Calculations on a surface Ta atom (bonded to H and 3 N, and to C and Si of the adsorbate; 0.1 Å above the adsorbate-free surface's top heavy atom) beside reacted SiMe2(NMe2)2 (split into C4H12NSi (on Ta) and C2H6N (on Ta)) on bare θ-TaN(0001), ending in Ta (coverage 1.12 per nm²) with r²SCAN ΔSCF on r²SCAN+rVV10 geometries (remark: its lab check passed, but had no case like this; the surface is metastable, as it has a lower form; other products may be lower) yield a core-level Ta 4f7/2 binding-energy shift (relative to the substrate's own line) of -0.80 eV, an initial-state part of the Ta 4f7/2 shift (relative to the substrate's own line) of -0.41 eV and a final-state (screening) part of the Ta 4f7/2 shift (relative to the substrate's own line) of -0.39 eV.